Simulation summary

When C4Hf3Sc in P2/c is calculated with DFT-r2SCAN, the states at the Fermi level is 0.28 per eV per atom. When Au3La2Pt2 in C2/m is calculated with DFT-r2SCAN, the interband ε2 (0.5 eV) is 51, the interband ε2 (0.75 eV) is 34, the interband ε2 (1 eV) is 28, the interband ε2 (1.25 eV) is 20, the interband ε2 (1.5 eV) is 19 and the interband ε2 (2 eV) is 13. We ran DFT-HSE06 on C18H20CuN2O4 in P-1 and found that its computed least direct gap is 3.19 eV. We ran DFT-r2SCAN on Ag3CaPd2 in P6/mmm and found that its mean Bader basin volume (Ca) is 14.9 Å³, its mean Bader basin volume (Pd) is 20.7 Å³ and its mean Bader basin volume (Ag) is 20.2 Å³. When Cl5O2U2 in Cmmm is calculated with r2SCAN+U, the electrons per atom (filled shells, U 6d) is 1.6, the band centre from the valence band top (filled shells, U 6d) is -4.27 eV, the electrons per atom (filled shells, U 5f) is 2.6, the band centre from the valence band top (filled shells, U 5f) is -1.94 eV, the electrons per atom (filled shells, O 2p) is 4.4 and the band centre from the valence band top (filled shells, O 2p) is -4.19 eV. We ran DFT-r2SCAN on H4KNaRb2 in Cmcm and found that its quadrupole coupling size (K) is 1.02 MHz, its highest NQR line (K) is 0.514 MHz, its field gradient Vzz (Na) is -0.34 ×10²¹ V/m², its field gradient's asymmetry (Na) is 0.56, its quadrupole coupling size (Na) is 0.856 MHz and its highest NQR line (Na) is 0.450 MHz. When CaRhAuSi2 in I-4m2 is calculated with DFT-r2SCAN, the states at the Fermi level is 0.57 per eV per atom. We ran DFT-r2SCAN on Na2OS2Ti in P21/c and found that its r2SCAN gap without the coupling is 2.83 eV. We ran r2SCAN+rVV10 on CaAl2Si2-type As2BaMg2 and found that its mean Bader charge (Ba) is 1.33 e, its mean Bader charge (Mg) is 1.58 e and its mean Bader charge (As) is -2.25 e. When Hf2ZrNiPd3As4 in Pm is calculated with DFT-r2SCAN, the nearest neighbours (Ni–As) is 2.35 Å, the nearest neighbours (Pd–As) is 2.48 Å, the nearest neighbours (Zr–As) is 2.68 Å and the nearest neighbours (Hf–As) is 2.71 Å. We ran DFT-r2SCAN on the 121Sb Mössbauer spectrum of Pd3Pt2Sb2 in C2/m and found that its isomer shift against InSb (Sb) is 1.50 mm/s, its quadrupole coupling (Sb) is 2.44 mm/s, its field gradient Vzz (Sb) is -5.57 ×10²¹ V/m² and its field gradient's asymmetry (Sb) is 0.38. We ran DFT-r2SCAN on BaP2Ru2 in I4/mmm and found that its field gradient Vzz (Ba) is -12.1 ×10²¹ V/m², its field gradient's asymmetry (Ba) is 0.00, its quadrupole coupling size (Ba) is 68.9 MHz, its highest NQR line (Ba) is 34.5 MHz, its field gradient Vzz (Ru) is 5.84 ×10²¹ V/m² and its field gradient's asymmetry (Ru) is 0.00. We ran r2SCAN shifted to the HSE06 gap on N2SSr2 in C2/c and found that its computed onset above band gap is 0.17 eV, its onset of direct absorption at 10 per μm is 2.07 eV and its efficiency of an ideal solar cell 0.5 μm thick by direct absorption is 23.1 %. When Pt5Sn5Ta4 in I-4 is calculated with r2SCAN shifted to the HSE06 gap, the refractive index at 589 nm (across c) is 6.30 and the refractive index at 589 nm (along c) is 5.80. When Mg15Zr in P-6m2 is calculated with DFT-r2SCAN, the field gradient Vzz (Zr) is 2.55 ×10²¹ V/m², the field gradient's asymmetry (Zr) is 0.00, the quadrupole coupling size (Zr) is 10.8 MHz and the highest NQR line (Zr) is 3.25 MHz. We ran DFT-r2SCAN on NbIr3In2 in P4/mmm and found that its computed band gap with spin-orbit coupling is 0.00 eV.